{"formula": "BaMn2O4(O2)2", "sg": "Fddd", "xc": "r2SCAN", "electron effective mass along a [mₑ]": 3.4, "electron mass parallel to the c-axis [mₑ]": 13, "electron effective mass along [010] [mₑ]": 14}
{"formula": "Ba2CmWO6", "sg": "C2/m", "xc": "r2SCAN+U shifted to the HSE06 gap", "refractive index at 589 nm for light polarized along b": 2.37, "refractive index at 589 nm at 13° to the c axis": 2.38, "n (λ = 589 nm, E at 48° to a)": 2.47}
{"formula": "HfTa4Fe5", "sg": "P4/mmm", "xc": "r2SCAN", "mean Bader basin volume V_Bader of Hf [Å^3]": 13.9, "mean Bader basin volume V_Bader of Ta [Å^3]": 14.7, "mean Bader basin volume V_Bader of Fe [Å^3]": 14.6}
{"formula": "Cu2Ga2Te3Se", "sg": "C2", "xc": "r2SCAN+rVV10 shifted to the HSE06 gap", "calculated onset–gap separation (E_onset − E_gap) [eV]": 0.08, "optical absorption edge at 10 μm⁻¹ (direct transitions only) [eV]": 2.23, "coefficient of direct absorption for 589 nm light [per μm]": 7.2, "ideal solar cell efficiency for a 0.5 μm thick absorber with direct absorption only [%]": 30.7}
{"formula": "Fe2Ni9Au", "sg": "P4/mmm", "xc": "r2SCAN", "logarithmic volume derivative of the magnetic moment": 0.47, "bulk modulus −V(∂P/∂V) [GPa]": 207}
{"formula": "Na3Li2IrO6", "sg": "C2/m", "xc": "HSE06", "calculated Eg^dir [eV]": 0.58}
{"formula": "Nb3Rh2In3", "sg": "P-62m", "xc": "r2SCAN", "hyperbolic bandwidth [eV]": 0.00, "absorptive part ε2 of the interband dielectric function averaged from 800 to 2500 nm": 52}
{"formula": "Sc3Ni2RuGa3", "sg": "P-62m", "xc": "r2SCAN", "absorptive part ε2 of the interband dielectric function averaged from 800 to 2500 nm": 34}